## Ga2Sn2O3 in #2
r2SCAN+rVV10 results
density: 6.60 g/cm3
energy above the convex hull of competing phases: 58 meV atom⁻¹
cohesive energy (E_coh): 4.55 eV/atom
density of states at the Fermi level: 0.14 per eV per atom

## SrCuF4 in I4/mcm, double counting: following, bands: r2scan, kelvin: 600
r2SCAN+DMFT at 600 K, paramagnetic results
largest screened local moment along one axis from paramagnetic DMFT: 0.94 μ_B
maximum instantaneous local moment along a single axis (DMFT): 0.97 μ_B

## Na4Ni5O10 in #2
HSE06 results
calculated band gap: 2.11 eV

## AuBi2S in #123, non-spin-polarized
r2SCAN+rVV10 results
atomic volume: 24.8 Å^3/atom

## MnIrAl in P4/mmm
r2SCAN results
largest atom-resolved magnetic moment: 3.77 μ_B
net magnetization: 0.00 T
unsigned degree of spin polarisation at EF: 0.00 %
ferromagnetic stabilization energy relative to the lowest competing magnetic order: -177 meV per magnetic atom

## NbNSe in #166
r2SCAN+rVV10 results
bulk elastic modulus: 64 GPa

## In6B in #8
r2SCAN results
density of states at the Fermi level: 0.18 per eV per atom

## Li2Zr2TaN5 in C2/m
r2SCAN results
net magnetization: 0.00 μB/atom

## Sc2Ir2B in #62
r2SCAN results
net magnetization: 0.00 μB/atom

## ZnAu3GaSe4 in #8
r2SCAN+rVV10 results
net magnetization: 0.00 μB/atom

## Be19B2C9 in #186
r2SCAN, at 300 K with vibrations results
mean atomic volume at T = 300 K (r²SCAN, lattice vibrations included): 6.91 Å^3/atom

## ordered In0.5Ga1.5O3 in #8
r2SCAN results
rigidity modulus: 56 GPa
E-modulus: 141 GPa

## LaRuSiO5 in #14
r2SCAN results
remark: the magnetic order is undecided
net magnetization: 0.12 μB/atom

## ZrP2S6 in P42/m
r2SCAN results
bulk elastic modulus: 25 GPa

## wurtzite MgTe
G0W0 with the Wannier-Mott model (from r2SCAN) results
remark: with the binding by the Wannier-Mott model
calculated G0W0+BSE optical gap: 4.06 eV
lowest direct exciton energy (G0W0+BSE): 4.06 eV
measured: band gap = 3.49 eV (β, wurtzite, direct)

## ordered ZnTe0.5Se0.5 in #115, gap: G0W0, wavelength: 480, thickness: 500
r2SCAN results
calculated EP at the smallest direct gap: 5.87 eV

## GdBrCl in #160
r2SCAN+rVV10 fit to orders results
magnon bandwidth from energy mapping: 75 meV
Curie-Weiss temperature from energy mapping: 734 K
MFA critical temperature from a fit to different magnetic orderings: 734 K

## In2MoO3 in #1
r2SCAN results
formation energy per atom: -1.53 eV/atom

## PtVSbS6 in P2/m
r2SCAN+rVV10 results
largest atom-resolved magnetic moment: 1.61 μ_B
net magnetization: 0.00 T
ferromagnetic stabilization energy relative to the lowest competing magnetic order: -50 meV per magnetic atom

## TiIrF5 in #2
r2SCAN+U+rVV10 results
formation energy per atom: -2.76 eV/atom

## Y2Mn3Ga in #166
r2SCAN results
rigidity modulus: 49 GPa
E-modulus: 118 GPa

## La2Yb2Te5 in #12
r2SCAN+rVV10 results
atomic volume: 35.9 Å^3/atom

## Sr2RuO5 in #64
r2SCAN results
formation energy per atom: -2.17 eV/atom

## Ge2SiO6 in #60
HSE06 results
Young's modulus calculated with HSE06: 434 GPa
rigidity modulus: 173.7 GPa
HSE06 bulk modulus: 289 GPa